Simulation summary

HISS gives the fluorine-on-oxygen substitutional defect in amorphous indium-gallium-zinc oxide (In:Ga:Zn molar ratio of 1:3:2) (remark: a learned potential made the glass; not checked against measurements) a standard deviation over sites of the Fermi level, counted upwards from the conduction band minimum, at which the ion takes two electrons and parts into a neutral O vacancy and a distant ion (charge +1) of 0.21 eV.
HSE06 predicts that a Si atom (bonded to 1 O at 1.66 Å, 1 Ge at 2.32 Å and 2 Si at 2.32 to 2.61 Å; 1.4 Å from the defect's centre; 0.9 Å into the Si0.5Ge0.5 from the interface) at an O vacancy (charge 0; 0.4 Å into the Si0.5Ge0.5 from the interface) in a stack of SiO$_2$/Si$_{0.5}$Ge$_{0.5}$(001) stack with the Si$_{0.5}$Ge$_{0.5}$ coherently strained to silicon (remark: one small model of the interface; the alloy is an ordered stand-in) has a q_Si (IAO, ground state) of 0.58 e.
r2SCAN+rVV10//rev-vdW-DF2 gives Si$_2$H$_6$ on Si-terminated tetragonal MoSi$_2$(112) with 5.6 preadsorbed I atoms per nm² (1.24 nm² cell) (remark: the same calculation in rev-vdW-DF2 missed its lab check on clean surfaces; the surface itself rearranges; the search may have missed a lower arrangement of the layer) an adsorption energy (negative values indicate binding) of -0.37 eV and a change in adsorption energy relative to the clean surface (positive = weaker binding) of 0.01 eV.
ωB97X-D3(BJ) gives the formation of PtH(PH₂)Cl₂(CO)₂ from PtCl₂(CO)₂ and PH₃ by gas-phase oxidative addition a partial charge on the product's platinum atom (Hirshfeld scheme) of 0.36 e.